Computed values

With PET-OMAD-S (machine-learned potential), we obtain for ZrTiNbN3 (space group Imm2, No. 44) an E_f of -1.69 eV atom⁻¹.
Calculations on CrMoO6 (space group P4cc, No. 103) with DFT (LDA) (remark: doubtful: it includes the strain energy of another functional's geometry) yield an E_f of -2.03 eV atom⁻¹.
Calculations on TiGeO4 (space group Cmmm, No. 65) with vdW-DF-cx (remark: doubtful: it includes the strain energy of another functional's geometry) yield an E_f of -2.49 eV atom⁻¹.
With PW91, we obtain for ScAlBr4Cl2 (space group P-1, No. 2) (remark: doubtful: it includes the strain energy of another functional's geometry) an E_f of -1.55 eV atom⁻¹.
Calculations on KMgBi (space group P4/nmm, No. 129) with DFT-PBEsol yield an E_f of -0.50 eV atom⁻¹.
Calculations on Ta3Ge4Si2 (space group C222) with DFT-PBE (remark: doubtful: it includes the strain energy of another functional's geometry) yield an E_f of -0.28 eV atom⁻¹.
With PW91, we obtain for InGa6As2Sb5 (space group R3m, No. 160) (remark: doubtful: it includes the strain energy of another functional's geometry) an E_f of -0.16 eV atom⁻¹.
Calculations on YSc2InN4 (space group I-4m2, No. 119) with DFT-PBEsol yield an E_f of -1.43 eV atom⁻¹.
With optB88-vdW, we obtain for GaYAlN3 (space group C2/m, No. 12) an E_f of -1.22 eV atom⁻¹.
With PW91, we obtain for PtPI (space group P3m1) (remark: doubtful: it includes the strain energy of another functional's geometry) an E_f of -0.11 eV atom⁻¹.
With PET-MAD-S 1.6 (machine-learned potential), we obtain for TlZn3 (space group Immm, No. 71) an E_f of 0.23 eV atom⁻¹.
Calculations on MnFe2Co2Ni7 (space group P2/m, No. 10) with DFT-r2SCAN yield an E_f of -0.13 eV atom⁻¹.
With r²SCAN+rVV10, we obtain for ordered Hf0.75Zr0.25Se2 (space group P2/m, No. 10) (remark: doubtful: it includes the strain energy of another functional's geometry) an E_f of -1.55 eV atom⁻¹.
Calculations on Sc2AlGaN4 (space group Cm) with PET-MAD-S 1.6 (machine-learned potential) yield an E_f of -1.46 eV atom⁻¹.
With MACE-MPA-0 (machine-learned potential), we obtain for MnFePtGa (space group F-43m) an E_f of -0.30 eV atom⁻¹.
When BP (cubic, F-43m) is measured, the formation enthalpy is -29 kcal/mol, or -0.629 eV/atom (295 K, from violet phosphorus). Calculations on BP (space group R-3m, No. 166) with r²SCAN+D3(BJ)-ATM yield an E_f of -0.39 eV atom⁻¹.
Calculations on ScVB2 (space group P21/m, No. 11) with DFT-PBE (remark: doubtful: it includes the strain energy of another functional's geometry) yield an E_f of -0.52 eV atom⁻¹.
With DFT-PBEsol, we obtain for Tl3Zn (space group Imm2, No. 44) an E_f of 0.12 eV atom⁻¹.
Calculations on PdNiAgIn2 (space group P3m1) with DFT-PBEsol yield an E_f of -0.23 eV atom⁻¹.
Calculations on WGeSi (space group Amm2) with PW91 (remark: doubtful: it includes the strain energy of another functional's geometry) yield an E_f of -0.07 eV atom⁻¹.
With DFT-r2SCAN, we obtain for CoRuSi4 (space group Pmmn) an E_f of -0.37 eV atom⁻¹.
With WC, we obtain for HfZr4CN4 (space group R3m) (remark: doubtful: it includes the strain energy of another functional's geometry) an E_f of -1.77 eV atom⁻¹.
With DFT-PBEsol, we obtain for inverse perovskite K3AuO an E_f of -0.69 eV atom⁻¹.
With DFT-PBE, we obtain for YAuGe (space group P63mc, No. 186) an E_f of -0.86 eV atom⁻¹.
Experiment gives V2O5 (Pmmn) a formation enthalpy of -1551 kJ/mol (orthorhombic, 298 K). Calculations on shcherbinaite (V2O5) with DFT-PBEsol yield an E_f of -2.34 eV atom⁻¹.
With WC, we obtain for MgAg2 (space group Fd-3m, No. 227) an E_f of -0.11 eV atom⁻¹.
Calculations on BaAu5 (space group P6/mmm, No. 191) with DFT-r2SCAN yield an E_f of -0.38 eV atom⁻¹.
With DFT-PBEsol, we obtain for GeSiN2O (space group Cm, No. 8) (remark: doubtful: it includes the strain energy of another functional's geometry) an E_f of -1.13 eV atom⁻¹.
Calculations on Si3Ge2C (space group Pm, No. 6) with DFT-PBE yield an E_f of 0.30 eV atom⁻¹.
Calculations on Co2NiRuSi8 (space group P4/mmm) with DFT-PBE yield an E_f of -0.40 eV atom⁻¹.
Calculations on a two-dimensional crystal of SnGe2Bi3Sb3Se12 with DFT-PBEsol yield an E_f of -0.27 eV atom⁻¹.
Calculations on W3MoSe4Te3S (space group Pm) with r²SCAN+rVV10 (remark: doubtful: it includes the strain energy of another functional's geometry) yield an E_f of -0.46 eV atom⁻¹.